compound & system & method & remark & result \\
\hline
gaseous Co(EtCp)(OH) & name: (ethylcyclopentadienyl)(hydroxo)cobalt & G0W0@ωB97X-D3(BJ)//ωB97X-D3(BJ) & not checked against measurements & ionisation energy of occupied level 37, counted from the highest, degenerate levels grouped 28.9 eV \\
hydroxylated monoclinic HfO2(001), with 7.6 bridging OH per nm², then modified (added HCl: 5.7 per nm²) & recoil ejection of Cl from the surface, kick along the outward normal to the Cl atom, which has no covalent bonds to the surface and is outermost, 1.06 nm² cell at 0 K & r²SCAN & - & Cl-H distance at its nearest contact with the surface (before the kick) 1.91 Å; initial Bader charge of the Cl recoil atom -0.73 e \\
interstitial H near the HfO2–InAs(001) interface (In-terminated InAs) & 4.7 Å into the amorphous HfO2 from interface 2, the lower cation-terminated (001) face of InAs against HfO2, bonded to 1 O at charge +1, bonded to 2 Hf at charge -1 & HSE06 & one site in one model; one charge is only metastable; this method missed its lab check & ε(+1/0) − E_VBM, InAs 2.87 eV; E_CBM(InAs) − ε(+1/0) -2.62 eV; Fermi level above the amorphous HfO2 VBM at which charge states +1 and 0 have equal formation energy 5.22 eV; Ec − E(+1/0), amorphous HfO2 0.33 eV; ε(+1/-1) − E_VBM, InAs 1.20 eV; E_CBM(InAs) − ε(+1/-1) -0.95 eV \\
adsorbed HCl on the mixed Ru/Si-terminated (110) surface of CsCl-type RuSi with a precoverage of 8.2 Cl atoms per nm² & cell cross-section 0.97 nm^2 & rev-vdW-DF2 & this method missed its lab check on clean surfaces; the surface itself rearranges; the layer has a lower arrangement that the search missed; the search may have missed a lower arrangement of the layer & binding energy to the surface (negative if bound) -0.23 eV \\
m-zirconium oxide & Nb_Zr-Sr_Zr associate, ground-state structure at each charge state q & r²SCAN & the supercell may bias an open shell's anisotropy; not checked against measurements & lowest of the three principal elastic dipole components, charge -2, Fermi level pinned to the VBM (positive = lattice dilation) 6.8 eV; second-largest principal value of the elastic dipole tensor Pij at q = -2 with the Fermi level at the valence band edge (positive sign for expansion) 13.3 eV; highest principal component of the elastic dipole tensor, P_max (charge state -2, Fermi level at the valence band maximum, positive for expansion of the host) 21.0 eV \\
amorphous oxide of In and Zn in the atomic ratio 1:5 & O atom (neighbours Zn at 1.89 Å (which has 3 O), Zn at 1.95 Å (4 O), Zn at 1.98 Å (4 O), Zn at 2.03 Å (4 O); 3.03 Å from the defect) at an O vacancy with one H 2.6 Å away (charge +1; as H on metal; the missing O was bonded to 1 In and 3 Zn; the metals nearest to the vacant site are Zn at 2.4 Å, Zn at 2.6 Å, Zn at 2.7 Å, In at 2.9 Å and Zn at 3.1 Å) & HSE06 on r2SCAN geometries & such values missed their lab check; a learned potential made the glass; includes a lasting rearrangement of the glass & nuclear quadrupole coupling constant C_Q of ¹⁷O 3.50 MHz; EFG asymmetry parameter η 0.63 \\
amorphous mixed oxide of indium, gallium and zinc in the atomic proportions 1:4:1 & O atom (bonded to 1 In and 2 Ga; 1.96 Å from the defect) at interstitial H (charge +1; as a hydroxyl; nearest metals Ga at 2.4 Å, Zn at 2.5 Å, Ga at 3.1 Å, Ga at 3.2 Å and Ga at 3.3 Å) & r²SCAN & such values missed their lab check; a learned potential made the glass; includes a lasting rearrangement of the glass & nuclear quadrupole coupling constant C_Q of ¹⁷O -3.66 MHz; EFG asymmetry parameter η 0.78 \\
isolated S adatom on Pd(100) & - & RPBE & not checked against measurements; the program warned about an electronic state; the slab's magnetism may be an artefact & adsorption energy relative to the free atom (negative = bound) -5.066 eV \\
wurtzite gallium(III) nitride & Ge_Ga-N_i associate, total magnetization (μB): 2 for q = +2, 1 for q = +1 & HSE06 & the pair isn't bound at some charges & charge-state transition level (2+/+) referenced to the VBM 1.16 eV; charge-state transition level (2+/+) under the CBM 2.05 eV \\
C-type scandium(III) oxide & V_Sc-H_i associate, charge 0, C1 symmetry, atom: the defect's H, with 1 O as neighbours & r²SCAN & - & Einstein wavenumber ν̃_E in the stiffest direction with the remaining atoms held fixed 3351 cm-1; single-atom vibrational frequency along the axis of intermediate stiffness with all other atoms frozen 868 cm-1; single-atom vibrational frequency in the softest direction with all other atoms frozen 667 cm-1 \\
amorphous oxide of In and Ga in the atomic ratio 2:1 & O atom (of a hydroxyl; neighbours In at 2.17 Å (which has 6 O), In at 2.19 Å (6 O), In at 2.24 Å (6 O); H at 1.013 Å; 1.01 Å from the defect) at interstitial H (charge +1; as a hydroxyl; nearest metals In at 2.4 Å, In at 2.6 Å, In at 2.7 Å, In at 2.7 Å and Ga at 2.9 Å), smeared by 1 eV, energy axis anchored to the peak position measured for ZnO & LAK with a full core hole on r2SCAN geometries & not checked against measurements; a learned potential made the glass & O K-edge XAS peak cross-section (1st of 4 peaks) 0.67 Mb; maximum cross-section σ_max of O K-edge absorption peak 2 of 4 1.18 Mb; O K-edge NEXAFS cross section at the 3rd of 4 maxima 1.15 Mb; O K-edge XAS intensity at the top of peak 4 of 4 (as a cross section) 0.29 Mb \\
OH⁻-mediated Sn–O bond scission in the SnO2 model cluster Sn(OH)2F-OSn(OH)3 in water & reactants plus 3 explicit H2O, etchant conc. 1 M, hydrolysis route & ωB97M-V/C-PCM//B3LYP-D4 & this method missed its lab check; includes the metal's uptake of water; the metal may hold too few waters; forms with a further bridge, which can be much lower, were left out & free energy of the pre-reaction complex with respect to the isolated reactants at 25 °C -200.0 kJ mol⁻¹; Gibbs energy of the activated complex for tin–oxygen bond rupture minus that of the isolated reactants at 25 °C -156.5 kJ mol⁻¹ \\